Simulation summary

| Crystal | Space group | Method | Enthalpy of formation [eV atom⁻¹] |
|---|---|---|---|
| Mn₂NiCo | Pmm2 | PET-OMat-S (machine-learned potential) | 0.05 |
| Ag₆Cl₅I | Cmmm | PET-OMat-S (machine-learned potential) | -0.52 |
| ErSbO₄ | I-4m2 | PBEsol | -2.28 |
| Al₅PAs₄ | I-4m2 | PET-MAD-S 1.6 (machine-learned potential) | -0.64 |
| Co₂Ni₂VSi₃ | Pm | RPBE | -0.35 |
| TaSiCSn | P3m1 | PET-MAD-S 1.6 (machine-learned potential) | 0.54 |
| Al₃AsSb₂ | I-4m2 | PET-OMAD-S (machine-learned potential) | -0.20 |
| AgLiTa₂S₆ | Cmmm | PBEsol | -0.69 |